Computed values

CaO6Sc2Ti in R3 | GGA-PBEsol (remark: doubtful) | me* 4.07 m₀
B3P2Sb in Imm2 | HSE | calculated band-gap energy 1.20 eV
O4PtSr2 in Cmmm | HSE | calculated direct band gap 2.881 eV
Ni2P in Fm-3m | RPA@r²SCAN | formation energy per atom -0.40 eV/atom; vs measured: Ni2P (P-62m): formation enthalpy -44 kcal/mol (298 K)
MgHf3As4 in Pm-3m | MACE-MPA-0 (machine-learned potential) | bulk modulus B0 109 GPa
Au2CaSe2SnTe2 in C2 | GGA-PBEsol | lowest zone-centre optic mode frequency (negative when imaginary) 27.10 cm-1
Sn2TaSe4Te2 in C2/m, +0.5% biaxial strain in the (001) plane | rVV10 | lowest zone-centre optic mode frequency (negative when imaginary) -74.50 cm-1
BiGeY in Cmcm | r²SCAN | lowest zone-centre optic mode frequency (negative when imaginary) 56.72 cm-1
La4Se3S3 in Pmc21 | vdW-DF-C09 (remark: doubtful: it includes the strain energy of another functional's geometry) | formation energy per atom -2.28 eV/atom
GaIn6LuN8 in P3m1 | GGA-PBEsol | mean atomic volume 15.1 Å³/atom
In3Se in R-3m | r²SCAN | phonon-limited in-plane resistivity ρab at 300 K 28.75 μΩ-cm | phonon contribution to the c-axis resistivity at 300 K 30.96 μΩ-cm | electron-phonon coupling parameter 0.819 | electron MFP at 300 K 5.714 nm
Ge2Pb3Si4Sn3 in Cm | HISS (remark: doubtful) | calculated band-gap energy 0.23 eV
CuHf2Rh in P4/mmm | PET-OMAD-S (machine-learned potential) | Hill shear modulus 26.29 GPa | VRH-averaged elastic modulus E 74.38 GPa | stiffness matrix element C11 159.4 GPa | stiffness matrix element C12 151.2 GPa | stiffness matrix element C13 123.7 GPa | stiffness matrix element C33 186.2 GPa
ordered LaP0.5As0.5 in R-3m | DFT-LDA | near-Fermi-level density of states (DOS, window half-width ≈ 0.2 eV) 0.134 states/eV per atom
AlAs2Ga3P2 in P3m1, under uniaxial strain of +1.6% in the [1-100] direction | GGA-PBEsol (remark: doubtful) | mean electronic dielectric constant ε∞ 11.06 | long-wavelength refractive index n∞ averaged over polarisation directions 3.325
NaLiCu2S2 in Imm2 | r²SCAN | formation energy per atom -0.80 eV/atom
Ta2AlC MAX phase in P63/mmc | r²SCAN+SOC | mean atomic volume 14.2 Å³/atom
ordered In0.2Al0.8P in Cm | GGA-PBEsol | mean atomic volume 21.3 Å³/atom
CuLa6Ni3 in Amm2 | GGA-PBEsol | mean atomic volume 24.4 Å³/atom
C2CsGaS6 in R-3 | HSE | calculated direct band gap 1.754 eV
Ag2MgSe4Ti in I-4, [110]–[001] shear strain: +1.5% | GGA-PBEsol (remark: without LO-TO splitting) | highest Γ-point phonon frequency 319 cm-1
BaN8OSi6 in Imm2, 9 GPa | DFT-LDA | mean atomic volume 11.1 Å³/atom
Hf3SSe4Te in P3m1, under uniaxial strain of +1% in the [11-20] direction | LDA+SOC | calculated band-gap energy 0.00 eV
BaBrLuO6 in P312 | r²SCAN | calculated band-gap energy 1.60 eV
In7AlSb8 in R3m | PET-MAD-S 1.6+D3(BJ) (machine-learned potential) | stiffness matrix element C44 18.96 GPa | Poisson's ratio νH in the Hill approximation 0.296 | empirical Vickers hardness estimate 3.265 GPa | longitudinal wave velocity of the polycrystalline aggregate 3.666 km s⁻¹ | speed of sound (shear waves, polycrystal) 1.972 km s⁻¹ | ΘD (elastic) 203.0 K
Al2MnS2Se2 in P1 | GGA-PBEsol | largest normal-mode wavenumber at the simulation cell's Brillouin-zone center 419.0 cm-1 | maximum local spin moment 4.134 μB
Cs2AgAlCl6 in Fm-3m, on the lattice of Cs2KAlCl6 | HSE06+BSE | exciton binding energy (lowest direct state) 1.201 eV
Sr3InO in Pm-3m, -2% biaxial strain in the (001) plane | GGA-PBEsol | near-Fermi-level density of states (DOS, window half-width ≈ 0.2 eV) 0.916 states/eV per atom | free-carrier plasma energy averaged over all directions 2.837 eV | intraband plasma frequency ωp (E ∥ ab) 3.006 eV | ħω_p,c 2.464 eV | ρ0λ averaged over transport directions 22.42 10⁻¹⁶ Ω m² | ρ0λ within the basal plane 19.83 10⁻¹⁶ Ω m²
Sr2H3Br in P-3m1 | SOGGA | hole effective mass mh* harmonically averaged over directions 0.258 m₀ | Hill shear modulus 25.57 GPa | VRH-averaged elastic modulus E 63.09 GPa | stiffness matrix element C11 81.55 GPa | stiffness matrix element C12 26.85 GPa
AlLaS2 in Pmn21 | PBEsol+D3 | hole effective mass mh* harmonically averaged over directions 0.667 m₀
AlIr2Mn in Fm-3m, same cell size and shape as MnCo2Al | HSE | lowest zone-centre optic mode frequency (negative when imaginary) 168.1 cm-1
CuRh2Si in Fm-3m | RPA@r²SCAN | formation energy per atom -0.54 eV/atom